Simulation summary

formula; symmetry; case; method; remark; result
beta-gallium oxide; -; Fe_Ga defect, defect charge 0, S = 5/2, Ga position (6 × O, d_avg = 2.00 Å), ~Cs point symmetry; DD-PBE0 on HSE06 geometries; -; "net spin on all the Fe atoms 4.32 electrons; net spin on all the Ga atoms 0.03 electrons; net spin on all the O atoms 0.64 electrons"
hexagonal gallium nitride; -; Fe_Ga defect, net charge -1, S = 2 spin state, roughly Cs-symmetric; DD-PBE0 on HSE06 geometries; -; "net spin on all the Fe atoms 3.60 electrons; net spin on all the Ga atoms 0.08 electrons; net spin on all the N atoms 0.32 electrons"
diamond cubic Si; Fd-3m; Zn on Si's site next to interstitial Fe, charge -1, spin 3/2, about C3v symmetry; DD-PBE0 on HSE06 geometries; -; "net spin on all the Fe atoms 2.57 electrons; net spin on all the Si atoms 0.37 electrons; net spin on all the Zn atoms 0.06 electrons"
wurtzite zinc oxide; P63mc, No. 186; Fe_Zn defect, spin-5/2 defect with charge +1 in a roughly C_3v configuration; PBEsol on HSE06 geometries; -; "net spin on all the Fe atoms 3.94 electrons; net spin on all the O atoms 0.93 electrons; net spin on all the Zn atoms 0.14 electrons"
β-silicon nitride; -; Fe_i defect, q = +1, S = 3/2, approximately S6 symmetry; r2SCAN on HSE06 geometries; -; "net spin on all the Fe atoms 2.91 electrons; net spin on all the N atoms 0.12 electrons; net spin on all the Si atoms -0.04 electrons"
monoclinic hafnium oxide; P21/c, No. 14; Fe_Hf defect, q = 0, S = 2, approximate C1 symmetry; r2SCAN on HSE06 geometries; the ground state is unsure; "net spin on all the Fe atoms 3.55 electrons; net spin on all the Hf atoms 0.04 electrons; net spin on all the O atoms 0.42 electrons"
bixbyite indium oxide; Ia-3, No. 206; Fe_In defect, q = 0, S = 5/2, 6-fold coordinated In site with a mean O–In distance of 2.19 Å, approximate C2 symmetry; hybrid DFT (HSE06); -; "net spin on all the Fe atoms 4.32 electrons; net spin on all the In atoms 0.02 electrons; net spin on all the O atoms 0.66 electrons"
low quartz (silica); -; Fe_i defect, q = +2, S = 2, approximate C1 symmetry; DD-PBE0 on HSE06 geometries; -; "net spin on all the Fe atoms 3.79 electrons; net spin on all the O atoms 0.21 electrons; net spin on all the Si atoms 0.01 electrons"